First-principles data

We ran PET-OMat-S (machine-learned potential) on Al3 Mg1 (Fmmm, orthorhombic) and found that its highest Γ-point phonon frequency of the simulation cell is 309.1 cm⁻¹.
We ran r²SCAN on GaB3Sb2As2 (Cm) (+2% uniaxial strain along [010]) (remark: doubtful: differences from other cells or methods may come from unequal k-meshes, smearings or other settings; without LO-TO splitting) and found that its maximum zone-center phonon frequency (no LO-TO splitting) is 623 cm⁻¹.
When Al2 N1 Ti6 (P-3m1, trigonal) is calculated with PET-OMat-S (machine-learned potential), the B_0 is 126 GPa.
When ThCr2Si2-type BaRh2As2 is calculated with HISS, the computed band gap is 0.00 eV.
We ran r²SCAN on Br4 Ge1 K2 (C2/m, monoclinic) ((001) biaxial strain, ε_∥ = +1%, ε_⊥ = 0) and found that its mean nearest-neighbour distance is 2.972 Å, its shortest Ge–neighbor distance in the first coordination shell is 2.795 Å and its distance from Ge to its farthest first-shell neighbor is 2.867 Å.
We ran DFT-LDA on VWMo2Si8 (Pmmm) (remark: doubtful: it includes the strain energy of another functional's geometry) and found that its heat of formation is -0.53 eV atom⁻¹.
We ran r2SCAN+SOC on As2 La1 Zn2 (P-3m1, trigonal) and found that its average volume per atom is 22.0 Å3/atom.
We ran GGA-PBEsol on Nb1 Si6 Ta2 (C222, orthorhombic) and found that its B_0 is 194 GPa.
When La1 Lu1 Nb2 O8 (Cm, monoclinic) ((001) in-plane biaxial strain of -1%) is calculated with PET-MAD-S 1.6 (machine-learned potential), the energy difference ΔE with respect to the unstrained lattice is 1.812 meV per atom and the mean in-plane stress (negative in compression) is -2.235 GPa.
When Al2 Ta1 W1 (Pm, monoclinic) is calculated with r²SCAN, the computed band gap is 0.00 eV.
We ran DFT-LDA on Ni2 O4 Sn1 (Fd-3m, cubic) (remark: not the ground state) and found that its magnetic moment per atom is 0.57 μB/atom.
We ran HISS on As1 Cu3 K1 P1 Rb2 (R3m, rhombohedral) and found that its conduction-band effective mass is 0.47 m_0.
When P1 Pd2 (Fm-3m, cubic) is calculated with DFT-LDA, the heat of formation is -0.45 eV atom⁻¹.
When Br1 F2 K3 (Immm, orthorhombic) is calculated with r²SCAN, the lattice parameter a is 4.310 Å, the unit-cell edge length b is 5.237 Å, the c-axis lattice parameter is 13.40 Å, the density is 2.582 g/cm³, the mean nearest-neighbour distance is 2.702 Å and the shortest Br–neighbor distance in the first coordination shell is 3.391 Å.
We ran r²SCAN on Ba1 Pt1 Te1 (I41md, tetragonal) (remark: without LO-TO splitting) and found that its maximum zone-center phonon frequency (no LO-TO splitting) is 159 cm⁻¹.
We ran SevenNet-0 (machine-learned potential) on Hf1 Y1 Zn2 (P4/mmm, tetragonal) and found that its average volume per atom is 20.2 Å3/atom.